DFT results

21R-SiC, Br incorporated on the C sublattice (site 1 of 7), with 14.3% bromine by rev-vdW-DF2 → computed gap between filled and empty levels 0.000 eV
N-phase NaNbO3, neutral vacancy on the O sublattice, 40-atom simulation cell by HSE12 → computed gap between filled and empty levels 0.000 eV, largest spin moment on one atom 0.126 μB
In3GaP2Sb2 [P1], Zn incorporated on the Ga sublattice, substituted fraction x = 1/4 by mBEEF → computed gap between filled and empty levels 0.000 eV
MoSTe [P3m1], I substituting for S (site 1 of 3), 1 in 12 by HSE06+D3(BJ) → computed gap between filled and empty levels 0.000 eV
CuAsSe2 [Pnma], Mn incorporated on the Cu sublattice, with 12.5% manganese by B3PW91 (remark: doubtful: the moment doesn't fit the electron count, so bands are partly filled on this k-mesh) → computed gap between filled and empty levels 0.000 eV, net spin moment of the cell 5 μB, largest spin moment on one atom 4.373 μB
Hg2SSe [I-42d], Bi substituting for Se, 1 in 10 by SOGGA → computed gap between filled and empty levels 0.000 eV
Zn2Cr3GaSe8 [R-3m], neutral vacancy on the Zn sublattice, 28-atom simulation cell by DFT-LDA (remark: not the ground state; doubtful: the moment doesn't fit the electron count, so bands are partly filled on this k-mesh) → computed gap between filled and empty levels 0.000 eV
Pt7SbS8 [C2], dopants on nearby sites by r2SCAN meta-GGA → computed gap between filled and empty levels 0.000 eV
HgRhF6 [R-3] by PBE0 → computed gap between filled and empty levels 2.849 eV, largest spin moment on one atom 0.694 μB
AgCu2BiF8 [I422] by HISS → computed gap between filled and empty levels 4.745 eV, largest spin moment on one atom 0.845 μB
Ge7Si9 [Cm], neutral vacancy on the Si sublattice (site 1 of 9), 48-atom simulation cell by r2SCAN meta-GGA (remark: doubtful: the moment doesn't fit the electron count, so bands are partly filled on this k-mesh) → computed gap between filled and empty levels 0.000 eV
Sn2Ge3S2Se3 [Cm], Ga incorporated on the Ge sublattice (site 1 of 3), substituted fraction x = 1/9 by HSE06 hybrid DFT → computed gap between filled and empty levels 0.000 eV
InAlSb2 [R3m], Ge incorporated on the Al sublattice (site 2 of 2), substituted fraction x = 1/8 by HSE06 hybrid DFT → computed gap between filled and empty levels 0.000 eV
HfBr2I2 [P-1], Te incorporated on the I sublattice, substituted fraction x = 1/12 by PBE0 → computed gap between filled and empty levels 2.123 eV, net spin moment of the cell 1 μB, largest spin moment on one atom 0.562 μB
La8PtGe5 [I-4], neutral vacancy on the Ge sublattice (site 2 of 2), 28-atom simulation cell by HISS+SOC (remark: doubtful) → computed gap between filled and empty levels 0.142 eV
Pb5Sn3Te8 [Cmmm], neutral vacancy on the Pb sublattice (site 1 of 3), 32-atom simulation cell by optB88-vdW → computed gap between filled and empty levels 0.000 eV
chalcopyrite CuInSe2 by GAM → computed gap between filled and empty levels 0.020 eV